Simulation summary

Compound  Symmetry  System  Functional  Remark  Result
aqueous conversion of [Mn(C2H4NO2)(H2O)4]⁺ (octahedral, sextet, ligand bound by 1 amine N and 1 carboxyl O) to [Mn(C2H4NO2)(H2O)3]⁺ (trigonal bipyramidal, sextet, ligand bound by 1 amine N and 1 carboxyl O)  -  balanced by liquid water; ligand, in any protonation state: glycinate  LC-ωPBE-D3(BJ)/SMD//B3LYP-D4 with no outer waters  not checked against measurements  standard Gibbs free energy change at 25 °C 7.0 kJ mol⁻¹
F2/m-ZrO2(-111) adsorption system, fluorinated surface with 18.0 fluorine atoms/nm²  -  coverage 0.75 × 10¹⁴ cm⁻², molecular state  HSE06-D3//r²SCAN+rVV10  not checked against measurements; the surface is metastable, as it has a lower form; at best metastable, as a reacted form is lower in r2SCAN+rVV10  adsorption energy (negative if bound) -0.09 eV
amorphous SiO2 surface at a coverage of 4.1 Si-CH3 groups per nm²  -  C atom (bonded to 3 H and C; C-C 1.51 Å) of intact adsorbed AlMe2(OiPr), 0.69 nm⁻² coverage  HSE06 ΔSCF on r²SCAN+rVV10 geometries  its lab check passed, but had no case like this; one small patch, and a learned potential made the glass  C 1s core-electron binding energy (CEBE) from the adsorbate-free substrate's vacuum level on a scale anchored to one measured line 290.19 eV
wurtzite AlN  P63mc  Se on N's site, charge -1, no free-carrier scattering, 1e20 defects/cm³  PBEsol (partly with r²SCAN force constants) + T-matrix and Boltzmann transport  the same calculation in r2SCAN missed its lab check on dopants that give free carriers; the defect's scattering is probably a little low  κ_lat perpendicular to c at room temperature 103 W/m-K; lattice contribution to the thermal conductivity in the c direction at room temperature 101 W/m-K
HfO2 with the monoclinic P21/c crystal structure  -  film constrained in plane to the (111) net of the polar phase, biaxially strained by -3%, in its own energetically favored orientation  r2SCAN meta-GGA  not checked against measurements; the monoclinic phase is strongly distorted  min(a_pc, b_pc, c_pc) 5.017 Å; intermediate edge length of the pseudocubic cell 5.140 Å; longest pseudocubic lattice parameter 5.344 Å
amorphous InGaZnO4  -  O atom (neighbours Ga at 1.85 Å (which has 5 O), In at 2.08 Å (4 O), In at 2.10 Å (6 O); 3.79 Å from the defect) at an O vacancy (charge 0; the missing O was bonded to 3 In and 1 Ga; nearest metals In at 1.9 Å, In at 2.0 Å, In at 2.5 Å, Ga at 2.5 Å and Ga at 2.9 Å)  HSE06 ΔSCF on r²SCAN geometries  not checked against measurements; a learned potential made the glass  oxygen 1s core-level binding energy minus its mean value in the film without defects -0.26 eV
the (001) twin boundary in β-Ga2O3  -  -  HSE06 hybrid DFT  from thin grains and few k-points, so it can be tenths of an eV off; the two grains' band edges are offset, which narrows the gap  calculated E_g 2.47 eV; highest occupied level minus bulk valence band maximum -0.05 eV; lowest unoccupied level with respect to the bulk conduction band bottom 0.18 eV
gas-phase reaction Ta(OH)2 → Ta(OH) + OH  -  -  a collision-limit estimate on PBE0-D3(BJ)  not checked against measurements; a ground state's spin is unsure; spin-orbit coupling is treated only roughly  upper-limit estimate of log10(k_∞ / s⁻¹) at T = 200 °C -43.5; upper-limit estimate of log10(k_∞ / s⁻¹) at T = 300 °C -32.9; upper-limit estimate of log10(k_∞ / s⁻¹) at T = 400 °C -25.5
the reaction CH2CH* + O* → C2H2* + OH* on Rh(111)  -  -  optB88-vdW//rev-vdW-DF2  not checked against measurements  ΔE of reaction with adsorbates at infinite separation -0.11 eV
amorphous In-Ga-Zn oxide (In:Ga:Zn = 1:1:2)  -  Zn atom (neighbours O at 1.88, 1.91 and 1.94 Å; H at 1.73 Å; nearest metal Ga at 2.85 Å; 1.73 Å from the defect) at interstitial H (charge 0; as H on metal; nearest metals Zn at 1.7 Å, Zn at 2.0 Å, Ga at 2.6 Å, Ga at 3.3 Å and In at 3.3 Å)  HSE06 on r²SCAN geometries  a learned potential made the glass; the structure isn't a minimum in HSE06; this form is never the stable one in HSE06  local s spin magnetization inside the PAW sphere -0.011 electrons; p contribution to the atom's net spin in its projector augmented-wave (PAW) sphere 0.016 electrons; d component of the site-projected spin magnetisation (PAW sphere) 0.047 electrons
a-Al2O3 (7.2 OH/nm²)  -  reaction [C5H7O2]* + MoCl5 → Cl* + [C5H7O2]MoCl4* at a full inhibitor layer of acetylacetone (enol) (bound by Hacac + OH* → C5H7O2* + H2O; 3.6 per nm²), less one molecule per cell,, 1.11 nm² supercell  rev-vdW-DF2//r²SCAN+rVV10  not checked against measurements; one patch of a glass that a learned potential made; the slab has a lower form  reaction energy with the products still adsorbed, referenced to the separated reactants 0.07 eV
gaseous SiI(OMe)3⁻  -  doublet, anion of: iodotrimethoxysilane  ωB97X-D3(BJ)  the ion is at best metastable  zero-point vibrational energy (ZPVE) 3.490 eV